First-principles data

rhombohedral Ni$_2$SrTeO$_6$ [#146], neutral missing nickel atom (VNi) (site 2 of 2), 40-atom host supercell / PBEsol+DMFT / largest paramagnetic-state d-shell local moment at long times: 1.853 μB / max. instantaneous d moment: 1.902 μB
tetragonal MoTa$_4$C$_4$ [#87] / PBEsol+DMFT / largest paramagnetic-state d-shell local moment at long times: 0.094 μB / max. instantaneous d moment: 1.736 μB / mass enhancement m*/m: 1.047